crystal & space group & functional & result \\
\hline
Re₂Ti₂SrBa₃O₁₂ & No. 224 & HSE06 & theoretical VBM–CBM gap 0.8 eV \\
InAl₃N₄ (indium aluminum nitride) & No. 4 & r²SCAN & density ρ 4.54 g/cm³; energy above the convex hull of competing phases 19 meV atom⁻¹; atomisation energy per atom 5.27 eV per atom \\